Calculated properties

Ir<sub>3</sub>Rh (010) surface [C2/m], film thickness 4.1 Å; GGA-PBEsol; work function: 4.9 eV
Hf<sub>2</sub>CSi [Pmc2<sub>1</sub>]; r2SCAN+D3(BJ); density of states within about 0.4 eV of the Fermi level: 0.244 states/eV per atom
TiNbN<sub>2</sub> (001) surface [I4<sub>1</sub>/amd], film thickness 6.4 Å; GGA-PBE; density of states within about 0.2 eV of the Fermi level: 0.531 states/eV per atom
wurtzite GaN [P6<sub>3</sub>mc], neutral point defect V<sub>Ga</sub>, supercell of 36 atoms, under nitrogen-rich conditions; vdW-DF-cx (remark: doubtful: it includes the strain energy of another functional's geometry); defect formation energy: 6.0 eV
CoNi<sub>3</sub>Si<sub>8</sub> [Cmmm]; GGA-PBEsol; density of states within about 0.4 eV of the Fermi level: 0.221 states/eV per atom
alpha-BeO (11-20) surface, film thickness 10.8 Å; MACE-MPA-0 (machine-learned potential); surface energy: 1.5 J/m2
hexagonal Hf1 O9 Si3 Sr1 [P-6c2, #188]; GGA-PBEsol; calculated band gap: 4.8 eV
MgZnO<sub>2</sub> [P-4m2], point defect Cu<sub>Zn</sub>, substitution level 1/8; GGA-PBE; lattice constant a: 3.271 Å; lattice constant c: 4.581 Å; mean distance from the doped site to its 4 nearest neighbours: 2.017 Å; change in volume per atom: -0.127 %